DFT results

alpha-quartz silica, As$_{Si}$-F$_{i}$ complex, charge +1, spin 1/2, about C1 symmetry, nucleus: As with 4 O at 1.68 to 1.69 Å, part of the defect, 2.35 Å from the atom with the most spin by DFT-HSE06 (remark: the isotropic part lacks core polarization; in a test radical the isotropic part was over 25% off the all-electron value) → Fermi contact hyperfine constant of ⁷⁵As -11.5 MHz, axial hyperfine interaction parameter b for ⁷⁵As (where A∥ = a + 2b) -0.97 MHz
zinc-blende gallium arsenide, As$_{i}$ center, charge 0, spin 1/2, about Cs symmetry, nucleus: As with 3 Ga at 2.35 to 2.73 Å and 1 As at 2.38 Å, part of the defect and with the most spin by DD-PBE0 on HSE06 geometries (remark: the isotropic part lacks core polarization) → Fermi contact hyperfine constant of ⁷⁵As -48.4 MHz, axial hyperfine interaction parameter b for ⁷⁵As (where A∥ = a + 2b) 132 MHz